When InAlSb2 in P3m1 is calculated with PBEsol on HSE06 bands+SOC, the electron mobility at 300 K (mean over directions) is 2845 cm²/(V s), the electron mobility at 300 K (in the basal plane) is 3778 cm²/(V s), the electron mobility at 300 K (along c) is 978.8 cm²/(V s), the electron mobility at 300 K (in the strained plane, on average) is 2379 cm²/(V s), the electron mobility at 300 K (normal to the strained plane) is 3778 cm²/(V s) and the hole mobility at 300 K (mean over directions) is 1229 cm²/(V s). Experiment gives Al0.5In0.5Sb (alloy, F-43m) a hole mobility of 80 cm²/(V s) (298 K).
When wurtzite magnesium selenide is calculated with PBEsol+D3(BJ)+SOC, the lowest optical phonon at the zone centre (negative if imaginary) is 50.79 cm⁻¹.